CaMoO4 (space group C2/m), electrons by HSE06+SOC => peak relaxation-time-normalized power factor at 300 K 5.5 ×10¹⁰ W/(m K² s), peak relaxation-time-normalized power factor at 600 K 9.2 ×10¹⁰ W/(m K² s), peak relaxation-time-normalized power factor at 900 K 10 ×10¹⁰ W/(m K² s)
Er2Si2O7 (space group No. 12), positive charge carriers (holes) by r2SCAN+SOC => peak relaxation-time-normalized power factor at 300 K 12 ×10¹⁰ W/(m K² s), peak relaxation-time-normalized power factor at 600 K 23 ×10¹⁰ W/(m K² s), peak relaxation-time-normalized power factor at 900 K 25 ×10¹⁰ W/(m K² s)
Ca3Ti2O7 (space group Cmc21), electrons by HSE06+SOC => peak relaxation-time-normalized power factor at 300 K 11 ×10¹⁰ W/(m K² s), peak relaxation-time-normalized power factor at 600 K 23 ×10¹⁰ W/(m K² s), peak relaxation-time-normalized power factor at 900 K 33 ×10¹⁰ W/(m K² s)
cubic perovskite RbPbF3 (space group Pm-3m), holes by HSE06+SOC => peak relaxation-time-normalized power factor at 300 K 2.3 ×10¹⁰ W/(m K² s), peak relaxation-time-normalized power factor at 600 K 6.4 ×10¹⁰ W/(m K² s), peak relaxation-time-normalized power factor at 900 K 12 ×10¹⁰ W/(m K² s)
LiHSO4 (space group No. 14), electrons in the conduction band by HSE06+SOC => peak relaxation-time-normalized power factor at 300 K 3.2 ×10¹⁰ W/(m K² s), peak relaxation-time-normalized power factor at 600 K 8.9 ×10¹⁰ W/(m K² s), peak relaxation-time-normalized power factor at 900 K 16 ×10¹⁰ W/(m K² s)
ZnY2S4 (space group No. 62), positive charge carriers (holes) by HSE06+SOC => maximum PF/τ at 300 K with a Seebeck coefficient of at least 100 μV/K in magnitude 6.6 ×10¹⁰ W/(m K² s)
Ta3S2 (space group No. 39), electrons in the conduction band by HSE06+SOC => peak relaxation-time-normalized power factor at 300 K 5.1 ×10¹⁰ W/(m K² s), peak relaxation-time-normalized power factor at 600 K 5.8 ×10¹⁰ W/(m K² s), peak relaxation-time-normalized power factor at 900 K 6.2 ×10¹⁰ W/(m K² s)
CrCa2N3 (space group No. 2), electrons in the conduction band by r2SCAN+SOC (remark: The undoped crystal's own electrons and holes change the coefficient by 10 μV/K or more up to 10¹⁹ per cm³ at 900 K, and the second set's often at heavier doping and lower temperature too. Those values hang on the gap, and on giving electrons and holes the same relaxation time. r2SCAN usually makes a gap too narrow. HSE06 gives these bands a gap of 2.04 eV) => peak relaxation-time-normalized power factor at 300 K 12 ×10¹⁰ W/(m K² s), peak relaxation-time-normalized power factor at 600 K 25 ×10¹⁰ W/(m K² s), peak relaxation-time-normalized power factor at 900 K 31 ×10¹⁰ W/(m K² s)